First-principles data

| formula | symmetry | system | functional | result |
|---|---|---|---|---|
| (001) tetragonal BaIrSi surface | No. 129 | Ba termination above Si | r2SCAN+rVV10 | Ba surface-atom displacement along the outward normal, referenced to the slab center -0.08 angstrom |
| (100) orthorhombic BLiS3Sr surface | No. 62 | half a plane of Li termination above S | DFT (r2SCAN) | Li surface-atom displacement along the outward normal, referenced to the slab center -0.40 angstrom |
| LiMg4Ru2H13 | P63/mmc | (10-10) surface, ending in half a plane of Mg4H6 over 4 H | DFT (r2SCAN) | Mg surface-atom displacement along the outward normal, referenced to the slab center -0.32 angstrom |
| SrPt4Ag | F-43m | (110) surface, ending in half a plane of Pt over SrPt2Ag | DFT (r2SCAN) | Pt surface-atom displacement along the outward normal, referenced to the slab center -0.09 angstrom |
| (100) full-Heusler Co2SnTi surface | - | half a plane of Co termination above TiSn | DFT (r2SCAN) | Co surface-atom displacement along the outward normal, referenced to the slab center -0.23 angstrom |
| (211) cubic double perovskite barium bismuth oxide surface | - | half a plane of O termination above BaBiO | DFT (r2SCAN) | O surface-atom displacement along the outward normal, referenced to the slab center -0.52 angstrom |
| KMnHP3O10 | C2/c | (110) surface, ending in half a plane of MnH over K | r2SCAN+U | Mn surface-atom displacement along the outward normal, referenced to the slab center -0.86 angstrom; H surface-atom displacement along the outward normal, referenced to the slab center -1.70 angstrom |
| (010) orthorhombic AlBa2LaTe5 surface | No. 36 | Te termination above Te | r2SCAN+rVV10 | Te surface-atom displacement along the outward normal, referenced to the slab center -0.04 angstrom |
| (100) tetragonal Pd2RuY3 surface | No. 123 | half a plane of Y termination above RuPd2 | DFT (r2SCAN) | Y surface-atom displacement along the outward normal, referenced to the slab center -0.25 angstrom |
| (10-12) trigonal BaCa2Se3 surface | No. 164 | BaCa2Se3 termination above BaCa2Se3 | r2SCAN+rVV10 | Ca surface-atom displacement along the outward normal, referenced to the slab center -0.17 angstrom; Ba surface-atom displacement along the outward normal, referenced to the slab center 0.14 angstrom |
| (010) orthorhombic AuLaO3 surface | No. 57 | LaO2 termination above Au | DFT (r2SCAN) | La surface-atom displacement along the outward normal, referenced to the slab center -0.21 angstrom; O surface-atom displacement along the outward normal, referenced to the slab center -0.02 angstrom |
| (001) monoclinic AsSbSnSr2 surface | No. 11 | SrSb termination above Sn | r2SCAN+rVV10 | Sr surface-atom displacement along the outward normal, referenced to the slab center -0.18 angstrom; Sb surface-atom displacement along the outward normal, referenced to the slab center 0.12 angstrom |
| Ni3Ge2 | Pmma | (100) surface, ending in half a plane of NiGe2 over 2 Ni | DFT (r2SCAN) | Ni surface-atom displacement along the outward normal, referenced to the slab center -0.15 angstrom; Ge surface-atom displacement along the outward normal, referenced to the slab center -0.16 angstrom |
| (001) orthorhombic Mg2PdSr surface | No. 63 | Mg termination above SrPd | DFT (r2SCAN) | Mg surface-atom displacement along the outward normal, referenced to the slab center -0.11 angstrom |
| (010) orthorhombic InS3Sc surface | No. 36 | S termination above InS | r2SCAN+rVV10 | S surface-atom displacement along the outward normal, referenced to the slab center -0.02 angstrom |
| (0001) rhombohedral AgPdSc4Zn2 surface | No. 166 | half a plane of Ag termination above Sc | DFT (r2SCAN) | Ag surface-atom displacement along the outward normal, referenced to the slab center -0.37 angstrom |
| Ag5SbS4 | Cmc21 | (100) surface, ending in S over 2 Ag | DFT (r2SCAN) | S surface-atom displacement along the outward normal, referenced to the slab center 0.26 angstrom |
| (0001) hexagonal Bi5La3Mg surface | No. 193 | half a plane of MgBi2 termination above La3Bi3 | r2SCAN+rVV10 | Mg surface-atom displacement along the outward normal, referenced to the slab center -0.28 angstrom; Bi surface-atom displacement along the outward normal, referenced to the slab center -0.16 angstrom |
| ottemannite Sn2S3 | Pnma | (001) surface, ending in S over Sn | r2SCAN+rVV10 | S surface-atom displacement along the outward normal, referenced to the slab center 0.01 angstrom |
| (001) matlockite-type praseodymium oxide chloride surface | - | Cl termination above Pr | DFT (r2SCAN) | Cl surface-atom displacement along the outward normal, referenced to the slab center 0.07 angstrom |
| C2H2AgClN2S2 | P212121 | (010) surface, ending in H over S, N and C | r2SCAN+rVV10 | H surface-atom displacement along the outward normal, referenced to the slab center 0.12 angstrom |
| Ca2BeSi2O7 | P-421m | (100) surface, ending in CaO over SiO | DFT (r2SCAN) | O surface-atom displacement along the outward normal, referenced to the slab center 0.18 angstrom; Ca surface-atom displacement along the outward normal, referenced to the slab center -0.07 angstrom |
| Cu2MgGeSe4 | I-42m | (001) surface, ending in half a plane of Cu over 2 Se | DFT (r2SCAN) | Cu surface-atom displacement along the outward normal, referenced to the slab center -1.13 angstrom |
| (111) cubic GeHf surface | No. 225 | half a plane of Ge termination above Hf | DFT (r2SCAN) | Ge surface-atom displacement along the outward normal, referenced to the slab center 0.00 angstrom |
| (012) orthorhombic CLaSc surface | No. 59 | LaSc termination above C | r2SCAN+rVV10 | La surface-atom displacement along the outward normal, referenced to the slab center -0.35 angstrom; Sc surface-atom displacement along the outward normal, referenced to the slab center -0.15 angstrom |
| (101) tetragonal Cu2F7K3 surface | No. 139 | half a plane of K termination above F, K and F | DFT (r2SCAN) | K surface-atom displacement along the outward normal, referenced to the slab center -0.11 angstrom |
| (20-1) monoclinic As2CuO8Sr2 surface | No. 12 | Sr termination above O | DFT (r2SCAN) | Sr surface-atom displacement along the outward normal, referenced to the slab center -0.46 angstrom |
| (100) orthorhombic Ni3Ta surface | - | Ni3Ta termination above Ni3Ta | DFT (r2SCAN) | Ta surface-atom displacement along the outward normal, referenced to the slab center -0.10 angstrom; Ni surface-atom displacement along the outward normal, referenced to the slab center -0.03 angstrom |
| (001) orthorhombic AlGeSc surface | No. 63 | half a plane of Al termination above ScGe | DFT (r2SCAN) | Al surface-atom displacement along the outward normal, referenced to the slab center -0.13 angstrom |
| (100) cubic Ge2Pd surface | No. 225 | half a plane of Pd termination above 2 Ge | DFT (r2SCAN) | Pd surface-atom displacement along the outward normal, referenced to the slab center -1.15 angstrom |
| (101) tetragonal Co2Ge2Y surface | No. 139 | half a plane of Y termination above Co | DFT (r2SCAN) | Y surface-atom displacement along the outward normal, referenced to the slab center -0.33 angstrom |
| (10-10) hexagonal InN3Ti4 surface | No. 194 | In (out of InTi2N2) termination above 2 Ti (out of Ti4N2), 2 N (out of InTi2N2), InTi2 (out of InTi2N2), Ti2N2 (out of Ti4N2), Ti2N2 (out of InTi2N2) and InTi2N2 | DFT (r2SCAN) | In surface-atom displacement along the outward normal, referenced to the slab center 0.15 angstrom |